Simulation summary

| crystal | symmetry | method | net magnetic moment [μB per atom] |
|---|---|---|---|
| tetragonal MoLi2Cl4 | P4/mcc | r2SCAN+U+rVV10 | 0.00 |
| Ti2RuZn | Fm-3m | r2SCAN | 0.00 |
| Nb4Tc3Si | P4mm | r2SCAN | 0.00 |
| monoclinic Au2AgCs3Sb2 | C2/m | HSE06 | 0.00 |